HfRu5Ga4 (P4/mmm)
functional: DFT-r2SCAN
unscreened free-electron (Drude) plasma energy: 5.57 eV
smallest eigenvalue of the unscreened plasma frequency tensor: 4.06 eV
lowest bulk plasmon energy: 21.01 eV
absorptance averaged over the solar spectrum in the opaque limit: 44 %
light transmittance τ$_{v}$ of a 10 nm layer: 32 %
width of the hyperbolic region: 0.00 eV

Ga$_{2}$Ca$_{2}$Ge (#12)
functional: DFT-r2SCAN
unscreened free-electron (Drude) plasma energy: 2.11 eV
smallest eigenvalue of the unscreened plasma frequency tensor: 1.57 eV
lowest bulk plasmon energy: 13.15 eV
absorptance averaged over the solar spectrum in the opaque limit: 45 %
light transmittance τ$_{v}$ of a 10 nm layer: 19 %
width of the hyperbolic region: 0.00 eV

AuCoPa (#63)
functional: DFT-r2SCAN
unscreened free-electron (Drude) plasma energy: 4.05 eV
smallest eigenvalue of the unscreened plasma frequency tensor: 1.91 eV
lowest bulk plasmon energy: 13.13 eV
absorptance averaged over the solar spectrum in the opaque limit: 43 %
light transmittance τ$_{v}$ of a 10 nm layer: 18 %
width of the hyperbolic region: 0.00 eV

AlTi$_{3}$C (#221)
functional: DFT-r2SCAN
unscreened free-electron (Drude) plasma energy: 3.13 eV
lowest bulk plasmon energy: 17.05 eV
absorptance averaged over the solar spectrum in the opaque limit: 50 %
light transmittance τ$_{v}$ of a 10 nm layer: 15 %
avg. Im ε$_{inter}$ for λ from 800 to 2500 nm: 19

Fe$_{5}$Nb$_{2}$SiB$_{2}$ (#127)
functional: DFT-r2SCAN
unscreened free-electron (Drude) plasma energy: 2.22 eV
smallest eigenvalue of the unscreened plasma frequency tensor: 1.25 eV
absorptance averaged over the solar spectrum in the opaque limit: 46 %
light transmittance τ$_{v}$ of a 10 nm layer: 14 %
width of the hyperbolic region: 0.00 eV
avg. Im ε$_{inter}$ for λ from 800 to 2500 nm: 20

BaCaGaGe (Amm2)
functional: DFT-r2SCAN
unscreened free-electron (Drude) plasma energy: 2.16 eV
smallest eigenvalue of the unscreened plasma frequency tensor: 0.74 eV
lowest bulk plasmon energy: 11.19 eV
absorptance averaged over the solar spectrum in the opaque limit: 56 %
light transmittance τ$_{v}$ of a 10 nm layer: 30 %
width of the hyperbolic region: 0.28 eV

AuAg$_{2}$Sb (#123)
functional: DFT-r2SCAN
unscreened free-electron (Drude) plasma energy: 7.70 eV
smallest eigenvalue of the unscreened plasma frequency tensor: 7.09 eV
lowest bulk plasmon energy: 11.12 eV
−ε$_{1}$/ε$_{2}$ at 633 nm: 0.57
absorptance averaged over the solar spectrum in the opaque limit: 28 %
light transmittance τ$_{v}$ of a 10 nm layer: 25 %

Sn$_{4}$Ag$_{3}$MgSr$_{2}$ (#115)
functional: DFT-r2SCAN
unscreened free-electron (Drude) plasma energy: 4.37 eV
smallest eigenvalue of the unscreened plasma frequency tensor: 3.08 eV
lowest bulk plasmon energy: 11.73 eV
absorptance averaged over the solar spectrum in the opaque limit: 43 %
light transmittance τ$_{v}$ of a 10 nm layer: 36 %
width of the hyperbolic region: 0.00 eV

AgTiZr$_{2}$N (#123)
functional: DFT-r2SCAN
unscreened free-electron (Drude) plasma energy: 3.24 eV
smallest eigenvalue of the unscreened plasma frequency tensor: 2.72 eV
lowest bulk plasmon energy: 13.23 eV
absorptance averaged over the solar spectrum in the opaque limit: 47 %
light transmittance τ$_{v}$ of a 10 nm layer: 26 %
width of the hyperbolic region: 0.00 eV

WTi$_{5}$C$_{5}$ (#12)
functional: DFT-r2SCAN
unscreened free-electron (Drude) plasma energy: 3.76 eV
smallest eigenvalue of the unscreened plasma frequency tensor: 3.35 eV
lowest bulk plasmon energy: 22.84 eV
−ε$_{1}$/ε$_{2}$ at 633 nm: 0.03
absorptance averaged over the solar spectrum in the opaque limit: 46 %
light transmittance τ$_{v}$ of a 10 nm layer: 30 %

InHf$_{4}$C$_{2}$S (#187)
functional: DFT-r2SCAN
unscreened free-electron (Drude) plasma energy: 3.19 eV
smallest eigenvalue of the unscreened plasma frequency tensor: 1.92 eV
lowest bulk plasmon energy: 20.02 eV
absorptance averaged over the solar spectrum in the opaque limit: 48 %
light transmittance τ$_{v}$ of a 10 nm layer: 30 %
width of the hyperbolic region: 0.00 eV

PbIrBr6 (C2/m)
functional: r²SCAN+rVV10
unscreened free-electron (Drude) plasma energy: 1.40 eV
smallest eigenvalue of the unscreened plasma frequency tensor: 0.59 eV
lowest bulk plasmon energy: 0.91 eV
width of the transparent region above the plasmon frequency: 0.05 eV
absorptance averaged over the solar spectrum in the opaque limit: 82 %
light transmittance τ$_{v}$ of a 10 nm layer: 84 %

ordered Ba$_{0.5}$Sr$_{0.5}$Ge$_{2}$ (#71)
functional: DFT-r2SCAN
unscreened free-electron (Drude) plasma energy: 4.67 eV
smallest eigenvalue of the unscreened plasma frequency tensor: 2.80 eV
lowest bulk plasmon energy: 11.85 eV
absorptance averaged over the solar spectrum in the opaque limit: 48 %
light transmittance τ$_{v}$ of a 10 nm layer: 43 %
width of the hyperbolic region: 0.00 eV

Ga$_{2}$Ir$_{3}$Mg (#123)
functional: DFT-r2SCAN
unscreened free-electron (Drude) plasma energy: 6.00 eV
smallest eigenvalue of the unscreened plasma frequency tensor: 5.58 eV
lowest bulk plasmon energy: 19.86 eV
absorptance averaged over the solar spectrum in the opaque limit: 44 %
light transmittance τ$_{v}$ of a 10 nm layer: 30 %
width of the hyperbolic region: 0.00 eV

Pt$_{7}$RhB$_{3}$ (#8)
functional: DFT-r2SCAN
unscreened free-electron (Drude) plasma energy: 5.11 eV
smallest eigenvalue of the unscreened plasma frequency tensor: 4.48 eV
lowest bulk plasmon energy: 22.79 eV
−ε$_{1}$/ε$_{2}$ at 633 nm: 0.28
absorptance averaged over the solar spectrum in the opaque limit: 35 %
light transmittance τ$_{v}$ of a 10 nm layer: 25 %

Pt$_{2}$PdCr (#123)
functional: DFT-r2SCAN
unscreened free-electron (Drude) plasma energy: 5.58 eV
smallest eigenvalue of the unscreened plasma frequency tensor: 5.49 eV
lowest bulk plasmon energy: 21.52 eV
−ε$_{1}$/ε$_{2}$ at 633 nm: 0.59
absorptance averaged over the solar spectrum in the opaque limit: 27 %
light transmittance τ$_{v}$ of a 10 nm layer: 23 %

Ag5AuGa2 (Immm)
functional: DFT-r2SCAN
unscreened free-electron (Drude) plasma energy: 7.40 eV
smallest eigenvalue of the unscreened plasma frequency tensor: 6.91 eV
−ε$_{1}$/ε$_{2}$ at 633 nm: 1.1
absorptance averaged over the solar spectrum in the opaque limit: 23 %
light transmittance τ$_{v}$ of a 10 nm layer: 26 %
width of the hyperbolic region: 0.00 eV

SrMgAu (P-62m)
functional: DFT-r2SCAN
unscreened free-electron (Drude) plasma energy: 3.81 eV
smallest eigenvalue of the unscreened plasma frequency tensor: 3.46 eV
lowest bulk plasmon energy: 4.01 eV
width of the transparent region above the plasmon frequency: 0.00 eV
−ε$_{1}$/ε$_{2}$ at 633 nm: 0.80
absorptance averaged over the solar spectrum in the opaque limit: 31 %

Pd$_{4}$Y$_{3}$Ge$_{4}$ (#71)
functional: DFT-r2SCAN
unscreened free-electron (Drude) plasma energy: 3.03 eV
smallest eigenvalue of the unscreened plasma frequency tensor: 2.69 eV
lowest bulk plasmon energy: 15.16 eV
absorptance averaged over the solar spectrum in the opaque limit: 52 %
light transmittance τ$_{v}$ of a 10 nm layer: 28 %
width of the hyperbolic region: 0.00 eV

AlBa$_{4}$As$_{4}$ (#137)
functional: r²SCAN+rVV10
unscreened free-electron (Drude) plasma energy: 1.64 eV
lowest bulk plasmon energy: 10.32 eV
absorptance averaged over the solar spectrum in the opaque limit: 74 %
light transmittance τ$_{v}$ of a 10 nm layer: 61 %
width of the hyperbolic region: 0.00 eV
avg. Im ε$_{inter}$ for λ from 800 to 2500 nm: 3.5

Ru$_{3}$Ti$_{2}$Y (#123)
functional: DFT-r2SCAN
unscreened free-electron (Drude) plasma energy: 4.96 eV
smallest eigenvalue of the unscreened plasma frequency tensor: 4.63 eV
lowest bulk plasmon energy: 11.55 eV
absorptance averaged over the solar spectrum in the opaque limit: 43 %
light transmittance τ$_{v}$ of a 10 nm layer: 15 %
width of the hyperbolic region: 0.00 eV

Zr4CoGa12 (Im-3m)
functional: DFT-r2SCAN
unscreened free-electron (Drude) plasma energy: 4.56 eV
lowest bulk plasmon energy: 15.23 eV
−ε$_{1}$/ε$_{2}$ at 633 nm: 0.11
absorptance averaged over the solar spectrum in the opaque limit: 36 %
light transmittance τ$_{v}$ of a 10 nm layer: 23 %
avg. Im ε$_{inter}$ for λ from 800 to 2500 nm: 48

IrLa$_{3}$S$_{2}$ (#139)
functional: r²SCAN+rVV10
unscreened free-electron (Drude) plasma energy: 3.83 eV
smallest eigenvalue of the unscreened plasma frequency tensor: 2.84 eV
lowest bulk plasmon energy: 11.52 eV
absorptance averaged over the solar spectrum in the opaque limit: 60 %
light transmittance τ$_{v}$ of a 10 nm layer: 55 %
width of the hyperbolic region: 0.00 eV

AuPdLa$_{6}$ (#139)
functional: DFT-r2SCAN
unscreened free-electron (Drude) plasma energy: 3.27 eV
smallest eigenvalue of the unscreened plasma frequency tensor: 2.94 eV
lowest bulk plasmon energy: 10.27 eV
−ε$_{1}$/ε$_{2}$ at 633 nm: 0.78
absorptance averaged over the solar spectrum in the opaque limit: 31 %
light transmittance τ$_{v}$ of a 10 nm layer: 23 %

Bi$_{2}$AuPdBa$_{2}$ (#187)
functional: r²SCAN+rVV10
unscreened free-electron (Drude) plasma energy: 2.90 eV
smallest eigenvalue of the unscreened plasma frequency tensor: 0.29 eV
lowest bulk plasmon energy: 10.25 eV
absorptance averaged over the solar spectrum in the opaque limit: 57 %
light transmittance τ$_{v}$ of a 10 nm layer: 37 %
width of the hyperbolic region: 0.24 eV

PtPdBa (#74)
functional: DFT-r2SCAN
unscreened free-electron (Drude) plasma energy: 2.11 eV
smallest eigenvalue of the unscreened plasma frequency tensor: 1.74 eV
lowest bulk plasmon energy: 11.10 eV
absorptance averaged over the solar spectrum in the opaque limit: 49 %
light transmittance τ$_{v}$ of a 10 nm layer: 21 %
width of the hyperbolic region: 0.00 eV

Au3In2Sn2 (C2/m)
functional: DFT-r2SCAN
unscreened free-electron (Drude) plasma energy: 6.22 eV
smallest eigenvalue of the unscreened plasma frequency tensor: 5.99 eV
lowest bulk plasmon energy: 10.93 eV
−ε$_{1}$/ε$_{2}$ at 633 nm: 1.1
absorptance averaged over the solar spectrum in the opaque limit: 22 %
light transmittance τ$_{v}$ of a 10 nm layer: 19 %

GaAuCuMg$_{3}$Y$_{3}$ (#174)
functional: DFT-r2SCAN
unscreened free-electron (Drude) plasma energy: 3.50 eV
smallest eigenvalue of the unscreened plasma frequency tensor: 2.19 eV
lowest bulk plasmon energy: 12.38 eV
−ε$_{1}$/ε$_{2}$ at 633 nm: 0.33
absorptance averaged over the solar spectrum in the opaque limit: 37 %
light transmittance τ$_{v}$ of a 10 nm layer: 26 %

In$_{2}$AgLa$_{8}$ (#71)
functional: DFT-r2SCAN
unscreened free-electron (Drude) plasma energy: 2.39 eV
smallest eigenvalue of the unscreened plasma frequency tensor: 2.27 eV
lowest bulk plasmon energy: 10.49 eV
−ε$_{1}$/ε$_{2}$ at 633 nm: 0.39
absorptance averaged over the solar spectrum in the opaque limit: 35 %
light transmittance τ$_{v}$ of a 10 nm layer: 22 %

Cu$_{2}$PdNi (#123)
functional: DFT-r2SCAN
unscreened free-electron (Drude) plasma energy: 4.51 eV
smallest eigenvalue of the unscreened plasma frequency tensor: 4.45 eV
−ε$_{1}$/ε$_{2}$ at 633 nm: 0.64
absorptance averaged over the solar spectrum in the opaque limit: 32 %
light transmittance τ$_{v}$ of a 10 nm layer: 25 %
width of the hyperbolic region: 0.00 eV

AuPdCa$_{2}$ (#225)
functional: DFT-r2SCAN
unscreened free-electron (Drude) plasma energy: 5.67 eV
lowest bulk plasmon energy: 7.73 eV
−ε$_{1}$/ε$_{2}$ at 633 nm: 1.3
absorptance averaged over the solar spectrum in the opaque limit: 33 %
light transmittance τ$_{v}$ of a 10 nm layer: 45 %
avg. Im ε$_{inter}$ for λ from 800 to 2500 nm: 16

CuPt$_{2}$Y (#123)
functional: DFT-r2SCAN
unscreened free-electron (Drude) plasma energy: 3.87 eV
smallest eigenvalue of the unscreened plasma frequency tensor: 3.73 eV
lowest bulk plasmon energy: 13.93 eV
onset of interband transitions: 0.32 eV
−ε$_{1}$/ε$_{2}$ at 633 nm: 0.06
absorptance averaged over the solar spectrum in the opaque limit: 42 %